crystal & symmetry & theory & result & experiment \\
\hline
tetragonal ZrO2 & - & PW91 & calculated direct band gap 4.167 eV & ZrO2 (tetragonal, P42/nmc): smallest direct gap 5.87 eV (film, nanostructure, 5 nm layers in Al2O3 nanolaminate, Al2O3 absorption subtracted, optical transmission and reflection) \\
Hf2TaNbC4 & C2/m & DFT (PBE) & density of states within about 0.2 eV of the Fermi energy 0.297 states/eV per atom & - \\